orthorhombic ZrSnS3 (zirconium tin sulfide) in No. 62, gap: HSE06, wavelength: 589, thickness: 500 / r2SCAN+rVV10 with independent particles and HSE06's gap, at long wavelengths / long-wavelength refractive index (IPA): 2.96 / static birefringence Δn (IPA): 0.058
CaHfPt2Sb2 in P-4m2, gap: HSE06, wavelength: 589, thickness: 500 / r2SCAN with independent particles and HSE06's gap, at long wavelengths / long-wavelength refractive index (IPA): 3.93 / static birefringence Δn (IPA): 0.053